First-principles data

formula & system & functional & remark & E$_{sol}$(Lu), bixbyite Lu$_2$O$_3$ consumed, monoclinic ZrO$_2$ released [eV per Lu] & dopant-induced shift in the vacuum-level step ΔE$_{vac}$ (dopant side minus far side) [eV] \\
\hline
a free-standing (101) film of 6 cation layers cut from tetragonal (P42/nmc) ZrO2 & indexed on a 3.6 × 3.6 × 5.2 Å cell, bare, doped with 2 Lu for Zr and 1 O vacancy per 45 Å² cell, dopants in the outermost cation layer & r2SCAN on r2SCAN+rVV10 geometries & not checked against measurements & -0.383 & -0.30 \\